Simulation summary

| Crystal | Space group | Case | Theory | Remark | Isotropic hyperfine coupling constant of ¹⁷⁷Hf [MHz] | Axial part (A∥ − A_iso)/2 of the ¹⁷⁷Hf hyperfine tensor [MHz] |
|---|---|---|---|---|---|---|
| HfO2 | Pca21 | F on O's site, charge 0, spin 1/2, on the O site with 3 Hf at a mean 2.10 Å, about C1 symmetry, nucleus: Hf with 7 O at 2.06 to 2.22 Å, 3.38 Å from the atom with the most spin | r2SCAN on HSE06 geometries | hardly checked against measurements for such a metal; this charge is never the stable one; the electron may be partly the host's own; the orbital term is left out, and may be large; the isotropic part lacks core polarization | 26.8 | -0.93 |
| hafnon (HfSiO₄) | - | defect pair of a H interstitial defect and an O monovacancy, charge 0, spin 1/2, about Cs symmetry, nucleus: Hf with 7 O at 2.10 to 2.31 Å and 1 H at 2.33 Å, 3.66 Å from the atom with the most spin | DD-PBE0 on HSE06 geometries | hardly checked against measurements for such a metal; this charge is never the stable one; the orbital term is left out, and may be large; the isotropic part lacks core polarization | 81.5 | 8.99 |
| ordered Hf₀.₅Zr₀.₅O₂ | Pc | Mg substituting for Hf, polar orthorhombic phase, Hf and Zr in alternate (001) planes, charge -1, spin 1/2, about C1 symmetry, nucleus: Hf with 7 O at 2.03 to 2.26 Å, 2.26 Å from the atom with the most spin | HSE06 | the isotropic part lacks core polarization | -15.4 | -0.70 |
| InGaZnO4 | P2/m | Hf on In's site next to interstitial O, Ga and Zn ordered in rows, charge 0, spin 1/2, on the In site with 6 O at a mean 2.19 Å, about Cs symmetry, nucleus: Hf with 7 O at 2.08 to 2.19 Å, part of the defect, 2.08 Å from the atom with the most spin | r2SCAN on HSE06 geometries | this charge is never the stable one; the isotropic part lacks core polarization | -26.6 | -0.90 |